C2CuN2Se2 [No. 12], under 0.5 GPa by HSE06+D3(BJ) → magnetic moment 0.14 μB/atom
Ta2W2Co [No. 139], cell parameters taken from Ta2W2Ru by PBEsol → magnetic moment 0.31 μB/atom
VSn4Te10 [No. 164] by rVV10 → magnetic moment 0.12 μB/atom
Ir2NbVO8 [No. 47] by HSE06 → magnetic moment 0.03 μB/atom
C14H10Cl4FeO2S7 [No. 2], under 4 GPa by r2SCAN+D3(BJ) → magnetic moment 0.13 μB/atom
CrCo2Ge Heusler alloy by LDA → magnetic moment 1.00 μB/atom
V2TiMoS8 [Pmm2] by PBEsol+SOC → magnetic moment 0.09 μB/atom
D019 Fe3Ga, 120° magnetic order by HSE06 → magnetic moment 0.00 μB/atom
Ti3Cr2C2N3 [No. 160] by SCAN+rVV10 → magnetic moment 0.48 μB/atom
Sr3Mo2Se7 [No. 139] by GAM → magnetic moment 0.34 μB/atom
Mn3AuN [P-4m2] by HSE06 → magnetic moment 0.00 μB/atom
Hf2VS2Se4 [P-3m1], -1.6% uniaxial strain along [0001] by r2SCAN+D3(BJ)+SOC → magnetic moment 0.12 μB/atom
MgVO3 [No. 63], +2.4% equibiaxial strain in (100) by HSE06 → magnetic moment 0.20 μB/atom
Fe2Co4Si3Ge [Pmm2], -2% uniaxial strain along [001] by PBEsol → magnetic moment 0.44 μB/atom
Ir3RhCo6 [P3m1] by mTASK → magnetic moment 1.39 μB/atom
antiperovskite Fe3CuN by rSCAN → magnetic moment 1.60 μB/atom